Relaxed structures from a DFT study of a Si dangling bond (backed by three Si) near the interface of Al2O3 on Si(001)

They can include metastable forms and reference structures, such as a clean host or a free molecule. Learned potentials proposed many of the starting structures, and made any amorphous part.

A reaction's end (Al54H5O93Si104, charge -1), relaxed in r2SCAN:
256
Lattice="10.8885 0 0 0 10.8885 0 0.0498 0.3116 31.9149" pbc="T T T"
O 1.452 4.246 0.034
O 4.042 7.097 0.101
Si 8.371 2.582 0.547
Si 0.238 5.297 0.524
Si 5.112 5.923 0.528
Si 6.011 10.43 0.493
Si 7.744 8.765 0.634
Si 10.702 0.443 0.677
Si 2.567 3.192 0.686
Si 3.048 8.257 0.711
Si 6.874 1.338 1.84
Si 1.389 6.963 1.803
Si 6.814 6.974 1.834
Si 9.57 4.166 1.873
Si 9.503 9.698 1.878
Si 1.441 1.551 1.95
Si 4.112 4.341 1.975
Si 4.319 9.68 1.997
Si 5.525 2.843 3.15
Si 2.852 0.16 3.231
Si 8.215 5.594 3.161
Si 0.045 8.318 3.171
Si 8.218 0.138 3.345
Si 0.019 2.857 3.317
Si 2.718 5.662 3.307
Si 5.554 8.271 3.369
Si 6.868 4.22 4.544
Si 1.431 9.677 4.549
Si 4.168 1.541 4.598
Si 1.396 4.249 4.64
Si 9.57 6.961 4.562
Si 9.581 1.502 4.679
Si 4.119 6.96 4.67
Si 6.894 9.644 4.705
Si 0.087 0.129 5.965
Si 5.505 0.162 5.989
Si 2.786 2.88 5.967
Si 8.21 2.893 5.976
Si 0.036 5.615 5.971
Si 5.507 5.565 5.95
Si 2.765 8.341 5.979
Si 8.261 8.288 6.015
Si 1.431 1.501 7.333
Si 4.151 4.229 7.327
Si 9.575 4.247 7.34
Si 6.864 6.925 7.34
Si 1.416 6.967 7.337
Si 4.13 9.687 7.345
Si 9.627 9.67 7.345
Si 6.871 1.522 7.351
Si 2.776 0.146 8.712
Si 8.256 0.15 8.693
Si 0.05 2.863 8.685
Si 5.504 2.887 8.697
Si 2.796 5.596 8.682
Si 8.229 5.593 8.717
Si 0.078 8.323 8.712
Si 5.504 8.312 8.691
Si 4.153 1.512 10.035
Si 1.421 4.232 10.027
Si 6.891 9.671 10.045
Si 9.593 1.508 10.094
Si 6.877 4.226 10.074
Si 4.157 6.942 10.07
Si 9.589 6.984 10.057
Si 1.417 9.675 10.094
Si 5.56 0.193 11.375
Si 2.772 2.85 11.373
Si 0.062 5.608 11.376
Si 5.561 5.611 11.443
Si 2.787 8.298 11.426
Si 8.247 8.334 11.446
Si 0.045 0.129 11.476
Si 8.199 2.853 11.457
Si 4.184 4.175 12.69
Si 9.571 4.28 12.73
Si 4.219 9.694 12.672
Si 1.429 1.517 12.784
Si 1.401 6.933 12.781
Si 6.882 1.465 12.87
Si 6.934 6.969 12.853
Si 9.52 9.714 12.882
Si 0.021 2.935 14.05
Si 2.851 5.523 14.007
Si 2.882 11 14.049
Si 5.574 8.439 14.104
Si 5.469 2.852 14.158
Si 8.289 5.568 14.239
Si 10.886 8.277 14.153
Si 8.272 0.257 14.363
Si 4.183 6.989 15.241
Si 1.469 9.657 15.338
Si 1.477 4.206 15.361
Si 6.814 4.202 15.538
Si 4.119 1.478 15.565
Si 9.613 6.95 15.689
Si 6.819 9.714 15.698
Si 9.674 1.907 15.778
Si 0.549 0.599 16.389
Si 2.175 2.301 16.562
Si 5.696 5.923 16.638
Si 2.704 8.147 16.59
Si 0.545 5.822 16.744
H 10.579 2.876 16.785
Si 7.979 8.115 17.026
Si 5.582 0.4 17.094
Si 7.894 2.74 17.076
O 1.597 7.041 17.138
O 6.86 6.915 17.303
O 6.922 1.381 17.541
H 0.278 0.317 17.835
H 4.899 5.389 17.761
O 3.6 8.74 17.788
O 2.21 2.371 18.233
O 0.452 5.1 18.217
O 8.508 8.756 18.413
O 8.182 3.367 18.515
O 5.171 0.341 18.742
Al 1.607 0.847 19.242
Al 1.048 3.621 19.194
O 1.524 10.013 19.309
Al 6.995 0.891 19.411
Al 3.709 8.286 19.447
O 8.761 0.618 19.609
O 2.495 4.659 19.601
O 5.416 7.628 19.595
O 0.345 2.046 19.687
O 5.438 4.683 19.846
Al 1.155 6.039 19.751
O 7.907 5.628 19.875
Al 8.635 9.648 19.939
Al 6.248 6.171 20.009
O 2.245 7.465 20.005
O 10.689 7.204 20.122
Al 7.557 3.787 20.164
Al 4.42 0.198 20.422
O 6.54 2.274 20.352
Al 0.853 8.773 20.359
O 6.894 10.174 20.353
O 2.88 1.049 20.496
Al 9.82 1.614 20.618
Al 3.903 4.414 20.567
O 0.266 4.66 20.565
Al 9.11 6.639 20.704
O 4.268 9.391 20.723
O 10.166 9.634 20.806
Al 6.01 8.708 20.979
O 8.072 8.115 21.096
O 9.04 3.137 21.17
O 4.115 3.033 21.643
O 6.097 6.624 21.776
O 5.19 0.72 21.953
Al 2.796 1.891 22.046
O 3.402 5.49 22
O 10.584 0.938 22.052
Al 5.824 2.487 22.084
O 6.905 4.052 22.069
Al 10.412 4.431 22.125
O 1.369 9.205 22.12
O 9.07 5.697 22.24
O 1.512 3.099 22.392
Al 10.64 10.04 22.513
Al 4.645 6.464 22.741
O 6.205 9.129 22.754
O 7.345 1.664 22.931
Al 8.2 8.445 22.891
Al 6.653 10.923 22.911
Al 8.31 3.112 22.972
Al 2.164 4.637 22.963
O 0.709 5.598 23.044
Al 7.215 5.577 23.093
O 9.987 8.305 23.185
O 2.165 0.88 23.329
O 3.974 7.955 23.272
O 8.338 10.215 23.266
O 10.055 3.178 23.449
Al 2.419 8.757 23.409
Al 0.419 1.825 23.497
Al 10.895 6.982 23.934
O 5.275 2.73 23.979
O 5.478 5.576 23.985
O 7.649 7.148 23.962
O 7.936 4.347 24.314
Al 4.975 9.168 24.281
O 10.754 10.807 24.251
O 2.98 4.138 24.43
O 5.721 10.819 24.515
O 1.458 7.824 24.573
Al 4.743 4.211 24.704
O 3.184 9.739 24.741
Al 9.136 10.477 24.841
Al 2.12 0.437 25.079
Al 5.06 1.416 25.092
O 1.026 2.06 25.292
O 10.249 6.154 25.353
Al 8.865 5.061 25.588
Al 7.397 7.677 25.646
O 3.429 1.565 25.697
O 5.708 8.286 25.655
O 8.554 9.043 25.713
Al 2.309 3.154 25.844
O 8.559 0.607 26.192
Al 2.003 8.445 26.184
O 1.422 10.222 26.439
O 4.495 4.346 26.485
O 7.722 6.101 26.45
O 5.866 2.011 26.566
O 1.846 4.906 26.566
O 9.867 4.225 26.811
O 3.468 7.438 26.76
Al 0.278 5.75 26.908
Al 3.392 5.705 27.059
Al 7.351 1.371 27.173
O 0.798 7.525 27.177
Al 5.184 8.112 27.422
Al 8.226 9.753 27.371
O 2.737 2.89 27.728
Al 4.725 2.867 27.678
O 7.244 8.293 27.695
Al 0.403 10.863 27.745
Al 9.668 2.98 27.992
O 9.933 9.725 27.972
O 7.957 2.651 28.173
Al 7.614 6.593 28.174
O 7.049 10.892 28.218
O 10.611 1.522 28.335
O 5.652 6.542 28.264
O 4.677 9.428 28.385
O 9.434 6.894 28.537
Al 10.647 8.133 28.483
O 0.509 5.235 28.679
O 4.429 1.356 28.78
Al 1.901 4.199 28.847
O 3.316 5.279 28.843
Al 2.699 1.545 28.946
O 1.798 10.943 28.929
O 5.6 3.777 28.956
Al 5.452 10.756 29.122
O 7.958 5.227 29.295
Al 4.999 5.4 29.416
Al 7.283 3.639 29.531
Al 9.812 5.413 29.618
O 9.901 3.518 29.68
O 1.64 2.701 29.882
O 0.577 8.579 29.884
Al 10.849 2.08 30.179
Al 1.409 9.943 30.373
O 5.71 10.92 30.839
O 0.4 0.431 31.026
O 5.53 5.556 31.03
O 7.538 3.16 31.152
O 10.294 6.017 31.167
H 8.21 8.703 31.162
H 3.428 2.884 31.515
O 2.633 9.621 31.495
O 9.792 1.989 31.878

A reaction's end (Al54H5O93Si104, charge -1), relaxed in r2SCAN:
256
Lattice="10.8885 0 0 0 10.8885 0 0.0498 0.3116 31.9149" pbc="T T T"
O 1.448 4.244 0.047
O 4.043 7.102 0.105
Si 8.373 2.585 0.548
Si 0.236 5.298 0.529
Si 5.112 5.926 0.527
Si 6.014 10.433 0.495
Si 7.748 8.768 0.64
Si 10.706 0.45 0.676
Si 2.567 3.192 0.692
Si 3.047 8.262 0.71
Si 6.878 1.341 1.844
Si 1.39 6.966 1.805
Si 6.815 6.977 1.836
Si 9.57 4.168 1.88
Si 9.508 9.704 1.88
Si 1.441 1.554 1.958
Si 4.116 4.343 1.976
Si 4.32 9.683 1.998
Si 2.856 0.163 3.236
Si 5.529 2.847 3.153
Si 8.217 5.598 3.167
Si 0.05 8.323 3.175
Si 0.02 2.862 3.325
Si 2.722 5.666 3.308
Si 8.224 0.143 3.35
Si 5.556 8.274 3.372
Si 6.873 4.223 4.55
Si 4.173 1.545 4.602
Si 1.4 4.255 4.644
Si 9.575 6.965 4.566
Si 1.437 9.68 4.555
Si 9.585 1.505 4.689
Si 4.124 6.962 4.675
Si 6.899 9.647 4.708
Si 0.097 0.133 5.973
Si 5.511 0.166 5.993
Si 2.792 2.886 5.971
Si 8.215 2.898 5.986
Si 0.042 5.622 5.977
Si 5.512 5.568 5.957
Si 2.771 8.344 5.986
Si 8.266 8.292 6.019
Si 1.442 1.509 7.342
Si 4.156 4.232 7.334
Si 9.585 4.252 7.348
Si 6.871 6.928 7.345
Si 1.423 6.972 7.347
Si 9.634 9.673 7.349
Si 6.875 1.525 7.361
Si 4.138 9.69 7.35
Si 2.788 0.151 8.721
Si 8.268 0.154 8.698
Si 0.063 2.872 8.697
Si 5.504 2.888 8.707
Si 2.804 5.599 8.691
Si 8.236 5.596 8.725
Si 0.085 8.329 8.722
Si 5.512 8.314 8.696
Si 1.435 4.237 10.046
Si 6.904 9.672 10.046
Si 4.16 1.513 10.058
Si 9.605 1.513 10.1
Si 6.879 4.229 10.078
Si 4.162 6.949 10.078
Si 9.602 6.981 10.066
Si 1.423 9.687 10.1
Si 5.576 0.182 11.385
Si 2.771 2.845 11.402
Si 0.075 5.613 11.396
Si 5.566 5.613 11.447
Si 2.791 8.31 11.429
Si 8.253 8.329 11.448
Si 0.064 0.149 11.491
Si 8.213 2.864 11.457
Si 4.194 4.176 12.7
Si 9.58 4.276 12.743
Si 4.219 9.701 12.68
Si 1.435 1.52 12.84
Si 1.405 6.958 12.795
Si 6.894 1.481 12.873
Si 6.947 6.964 12.853
Si 9.556 9.691 12.874
Si 2.843 5.531 13.994
Si 10.861 2.903 14.113
Si 5.567 8.42 14.085
Si 2.893 11 14.083
Si 5.491 2.858 14.173
Si 8.312 5.579 14.241
Si 0.025 8.305 14.204
Si 8.227 0.156 14.341
Si 4.198 6.962 15.235
Si 1.468 4.204 15.34
Si 1.471 9.722 15.4
Si 6.883 4.173 15.538
Si 4.127 1.498 15.571
Si 9.637 1.585 15.664
Si 9.612 6.961 15.715
Si 6.777 9.676 15.715
Si 2.183 2.329 16.563
Si 5.688 5.851 16.632
Si 2.722 8.135 16.577
Si 0.607 0.576 16.666
Si 0.559 5.809 16.743
Si 5.609 0.432 17.085
Si 8.006 2.698 17.057
O 1.672 6.968 17.113
Si 7.917 8.077 17.05
O 6.817 6.864 17.32
O 6.978 1.377 17.52
H 4.863 5.292 17.721
H 10.561 8.568 17.766
O 3.623 8.71 17.78
H 0.21 9.074 17.872
O 2.239 2.537 18.211
O 0.439 5.07 18.201
O 8.373 8.742 18.444
O 8.284 3.345 18.491
O 5.21 0.353 18.731
Al 1.552 0.814 19.087
Al 1.078 3.631 19.217
Al 7.003 0.886 19.42
O 1.591 9.981 19.361
Al 3.673 8.308 19.455
O 8.765 0.602 19.6
O 0.342 2.054 19.637
O 2.477 4.713 19.648
O 5.392 7.631 19.632
O 5.411 4.71 19.826
Al 1.14 6.041 19.766
O 7.907 5.615 19.868
Al 6.247 6.175 20.028
O 2.231 7.461 20.024
Al 8.622 9.634 19.958
Al 7.614 3.778 20.143
O 10.676 7.2 20.128
O 6.555 2.301 20.314
Al 4.371 0.234 20.386
O 2.842 1.097 20.405
Al 0.855 8.764 20.378
O 6.904 10.194 20.404
Al 9.839 1.606 20.589
Al 3.898 4.44 20.576
O 0.232 4.666 20.554
Al 9.11 6.618 20.716
O 4.252 9.428 20.707
O 10.166 9.628 20.799
Al 5.976 8.74 20.973
O 8.077 8.101 21.099
O 9.053 3.12 21.166
O 4.094 3.037 21.627
O 6.114 6.595 21.796
O 5.179 0.738 21.907
O 10.591 0.936 22.031
Al 2.743 1.902 21.979
O 3.414 5.496 22.025
Al 5.815 2.498 22.055
O 6.911 4.048 22.059
Al 10.43 4.41 22.133
O 1.357 9.197 22.136
O 9.073 5.677 22.248
O 1.481 3.127 22.37
Al 10.632 10.041 22.506
O 6.188 9.123 22.745
Al 4.659 6.465 22.757
O 7.335 1.659 22.9
Al 8.195 8.437 22.886
Al 6.643 10.922 22.861
Al 8.304 3.105 22.962
Al 2.168 4.641 22.968
O 0.711 5.6 23.045
Al 7.217 5.568 23.091
O 9.983 8.306 23.189
O 8.327 10.209 23.249
O 2.151 0.903 23.301
O 3.975 7.955 23.271
Al 2.419 8.748 23.411
Al 0.402 1.808 23.497
O 10.044 3.162 23.457
Al 10.893 6.983 23.933
O 5.28 2.741 23.963
O 5.483 5.581 24.008
O 7.649 7.144 23.963
O 10.733 10.824 24.238
O 7.931 4.338 24.315
Al 4.974 9.179 24.269
O 2.974 4.137 24.437
O 5.722 10.828 24.482
O 1.458 7.82 24.58
Al 4.742 4.21 24.703
O 3.185 9.755 24.715
Al 9.116 10.482 24.826
Al 2.132 0.441 25.055
Al 5.067 1.423 25.068
O 1.027 2.05 25.291
O 10.25 6.151 25.353
Al 8.861 5.06 25.582
Al 7.391 7.679 25.641
O 3.436 1.565 25.675
O 5.704 8.299 25.651
O 8.547 9.046 25.707
Al 2.312 3.141 25.838
O 8.552 0.608 26.186
Al 1.992 8.442 26.19
O 7.723 6.104 26.45
O 1.425 10.222 26.425
O 4.498 4.347 26.485
O 5.863 2.009 26.556
O 1.845 4.896 26.59
O 9.862 4.227 26.811
O 3.463 7.441 26.759
Al 0.271 5.749 26.909
Al 3.4 5.706 27.056
Al 7.346 1.372 27.169
O 0.791 7.524 27.183
Al 5.183 8.118 27.419
Al 8.224 9.756 27.363
O 2.746 2.878 27.714
Al 4.728 2.866 27.672
O 7.241 8.297 27.692
Al 0.404 10.869 27.728
Al 9.662 2.981 27.99
O 9.934 9.73 27.965
O 7.951 2.649 28.173
Al 7.611 6.596 28.173
O 7.047 10.893 28.216
O 10.611 1.526 28.328
O 5.648 6.544 28.26
O 4.676 9.426 28.392
O 9.425 6.904 28.549
Al 10.64 8.139 28.487
O 0.5 5.24 28.681
O 4.432 1.356 28.781
Al 1.898 4.202 28.808
O 3.316 5.278 28.838
Al 2.702 1.546 28.941
O 1.795 10.946 28.922
O 5.6 3.776 28.956
Al 5.454 10.756 29.123
O 7.954 5.227 29.294
Al 4.997 5.399 29.412
Al 7.283 3.638 29.531
Al 9.807 5.416 29.62
O 9.894 3.517 29.679
O 1.642 2.712 29.865
O 0.569 8.585 29.89
Al 10.855 2.086 30.169
Al 1.408 9.949 30.368
O 5.716 10.921 30.841
O 0.407 0.443 31.025
O 5.527 5.56 31.029
O 7.537 3.166 31.156
O 10.289 6.013 31.174
H 8.216 8.707 31.168
H 3.42 2.879 31.518
O 2.631 9.625 31.494
O 9.793 1.995 31.881

A reaction's end (Al54H5O93Si104, charge -1), relaxed in r2SCAN:
256
Lattice="10.8885 0 0 0 10.8885 0 0.0498 0.3116 31.9149" pbc="T T T"
O 1.463 4.249 0.017
O 4.049 7.092 0.088
Si 8.375 2.578 0.544
Si 0.247 5.296 0.52
Si 5.119 5.92 0.525
Si 6.015 10.43 0.49
Si 7.747 8.762 0.625
Si 10.704 0.436 0.675
Si 2.574 3.192 0.678
Si 3.057 8.253 0.698
Si 6.879 1.334 1.835
Si 1.398 6.962 1.793
Si 6.82 6.97 1.826
Si 1.445 1.549 1.941
Si 9.578 4.161 1.865
Si 9.506 9.691 1.871
Si 4.117 4.34 1.969
Si 4.323 9.673 1.989
Si 5.53 2.84 3.139
Si 2.855 0.153 3.218
Si 8.22 5.588 3.15
Si 0.051 8.312 3.161
Si 8.224 0.133 3.338
Si 0.022 2.852 3.31
Si 2.722 5.659 3.299
Si 5.557 8.264 3.361
Si 6.873 4.213 4.533
Si 9.576 6.953 4.547
Si 1.434 9.671 4.539
Si 4.175 1.534 4.579
Si 1.399 4.245 4.629
Si 9.584 1.496 4.673
Si 4.123 6.954 4.663
Si 6.899 9.636 4.691
Si 2.791 2.869 5.943
Si 5.51 5.556 5.939
Si 0.091 0.12 5.954
Si 5.511 0.156 5.966
Si 8.211 2.886 5.969
Si 0.039 5.61 5.959
Si 2.768 8.335 5.971
Si 8.264 8.278 5.997
Si 1.443 1.494 7.313
Si 6.869 1.51 7.34
Si 4.151 4.214 7.307
Si 9.581 4.242 7.328
Si 6.869 6.918 7.322
Si 1.416 6.961 7.329
Si 4.141 9.686 7.324
Si 9.625 9.659 7.328
Si 2.785 0.137 8.693
Si 8.257 0.136 8.679
Si 0.067 2.858 8.662
Si 5.494 2.87 8.684
Si 2.797 5.578 8.66
Si 8.228 5.585 8.702
Si 0.072 8.318 8.701
Si 5.51 8.307 8.667
Si 4.142 1.502 10.036
Si 1.426 4.223 10.021
Si 6.869 4.213 10.043
Si 4.165 6.924 10.027
Si 9.585 6.974 10.047
Si 6.894 9.655 10.036
Si 9.619 1.493 10.053
Si 1.427 9.668 10.068
Si 5.544 0.164 11.356
Si 2.763 2.847 11.384
Si 8.216 2.835 11.391
Si 0.062 5.601 11.365
Si 5.558 5.605 11.406
Si 2.782 8.261 11.377
Si 8.24 8.308 11.445
Si 0.071 0.132 11.45
Si 4.191 9.649 12.628
Si 4.173 4.202 12.673
Si 9.541 4.28 12.691
Si 1.409 1.527 12.813
Si 6.88 1.474 12.798
Si 1.398 6.925 12.774
Si 6.919 6.933 12.849
Si 9.574 9.68 12.836
Si 10.815 2.926 14.048
Si 2.831 5.515 14.006
Si 2.878 10.97 14.004
Si 5.501 2.877 14.081
Si 5.547 8.407 14.068
Si 8.289 5.552 14.234
Si 10.905 8.269 14.158
Si 8.152 10.988 14.244
Si 4.714 0.976 15.161
Si 1.38 4.23 15.342
Si 4.17 6.966 15.251
Si 1.48 9.668 15.353
Si 9.472 1.62 15.515
Si 6.838 4.158 15.537
Si 9.591 6.964 15.687
Si 6.719 9.712 15.672
H 3.376 2.072 16.067
Si 0.443 0.569 16.399
Si 1.998 2.344 16.588
Si 5.7 5.886 16.633
Si 2.689 8.127 16.615
Si 0.493 5.834 16.749
Si 7.93 8.127 17.004
Si 7.919 2.662 17.067
Si 5.565 0.32 17.201
O 1.579 7.017 17.17
O 6.843 6.891 17.31
O 6.948 1.332 17.58
H 4.894 5.339 17.744
H 0.132 0.286 17.834
O 3.58 8.71 17.818
O 2.124 2.376 18.246
O 0.411 5.061 18.203
O 8.456 8.773 18.4
O 8.268 3.326 18.484
O 5.178 0.424 18.878
Al 1.576 0.866 19.29
Al 1.012 3.64 19.255
O 1.491 10.039 19.302
Al 6.978 0.887 19.463
Al 3.719 8.275 19.474
O 8.75 0.612 19.64
O 2.463 4.67 19.622
O 5.426 7.637 19.615
O 0.304 2.06 19.709
Al 1.14 6.062 19.738
O 5.394 4.716 19.84
O 7.913 5.606 19.877
Al 8.626 9.636 19.943
Al 6.252 6.168 20.021
O 2.235 7.479 20.023
O 10.677 7.225 20.095
Al 7.634 3.775 20.151
O 6.58 2.315 20.367
Al 0.844 8.79 20.365
O 6.909 10.17 20.416
Al 4.381 0.207 20.485
O 2.838 1.061 20.543
Al 3.883 4.437 20.581
O 0.225 4.707 20.571
Al 9.801 1.598 20.654
Al 9.123 6.618 20.713
O 4.255 9.39 20.754
O 10.157 9.637 20.82
Al 6.007 8.706 21.005
O 8.084 8.093 21.104
O 9.063 3.141 21.197
O 4.107 3.048 21.649
O 6.101 6.63 21.789
O 5.198 0.742 21.973
O 3.399 5.511 22.015
O 10.593 0.939 22.072
Al 2.765 1.941 22.07
Al 5.833 2.512 22.087
O 6.915 4.068 22.085
O 1.369 9.225 22.129
Al 10.435 4.422 22.158
O 9.08 5.691 22.257
O 1.479 3.152 22.379
Al 10.63 10.042 22.529
Al 4.65 6.473 22.758
O 6.205 9.131 22.775
O 7.357 1.671 22.937
Al 8.208 8.443 22.894
Al 6.663 10.93 22.906
Al 8.308 3.126 22.995
Al 2.166 4.664 22.984
O 0.711 5.616 23.067
Al 7.22 5.583 23.107
O 9.994 8.314 23.201
O 3.975 7.96 23.292
O 8.347 10.215 23.264
O 2.15 0.932 23.359
Al 2.426 8.773 23.417
Al 0.394 1.804 23.548
O 10.051 3.173 23.486
O 5.286 2.743 23.983
O 5.479 5.585 24.002
Al 10.899 6.997 23.957
O 7.655 7.153 23.973
O 7.935 4.356 24.335
Al 4.983 9.184 24.289
O 10.738 10.831 24.268
O 2.983 4.127 24.431
O 5.744 10.831 24.525
O 1.463 7.847 24.587
Al 4.745 4.217 24.714
O 3.201 9.778 24.72
Al 9.121 10.488 24.849
Al 2.149 0.455 25.102
Al 5.077 1.428 25.095
O 1.029 2.062 25.335
O 10.247 6.168 25.371
Al 8.866 5.072 25.604
O 3.449 1.585 25.718
Al 7.395 7.684 25.654
O 5.708 8.296 25.666
O 8.546 9.053 25.721
Al 2.309 3.172 25.864
O 8.561 0.618 26.202
Al 1.997 8.444 26.207
O 1.436 10.223 26.442
O 4.485 4.353 26.494
O 1.846 4.927 26.549
O 7.719 6.11 26.461
O 5.876 2.028 26.571
O 9.87 4.235 26.824
O 3.466 7.447 26.772
Al 0.28 5.752 26.921
Al 3.385 5.712 27.071
Al 7.354 1.381 27.183
O 0.797 7.528 27.192
Al 5.183 8.119 27.431
Al 8.225 9.761 27.381
O 2.728 2.907 27.747
Al 4.72 2.87 27.679
O 7.247 8.301 27.711
Al 0.405 10.87 27.741
Al 9.673 2.985 28
O 9.937 9.73 27.973
O 7.962 2.658 28.182
Al 7.614 6.6 28.185
O 7.047 10.9 28.224
O 10.612 1.523 28.342
O 5.65 6.548 28.271
O 4.674 9.435 28.39
O 9.437 6.894 28.541
Al 10.643 8.138 28.494
O 0.519 5.235 28.688
O 4.425 1.36 28.777
Al 1.905 4.201 28.897
O 3.313 5.288 28.857
O 1.798 10.944 28.927
Al 2.697 1.547 28.951
O 5.598 3.78 28.956
Al 5.45 10.763 29.124
O 7.959 5.231 29.302
Al 5 5.403 29.42
Al 7.279 3.644 29.535
Al 9.813 5.414 29.623
O 9.909 3.521 29.687
O 1.641 2.691 29.903
O 0.574 8.578 29.895
Al 10.845 2.074 30.186
Al 1.413 9.942 30.371
O 5.71 10.928 30.838
O 0.401 0.424 31.025
O 5.542 5.548 31.031
O 7.539 3.157 31.151
O 10.298 6.022 31.168
H 8.211 8.702 31.152
H 3.442 2.887 31.511
O 2.647 9.618 31.481
O 9.792 1.981 31.873
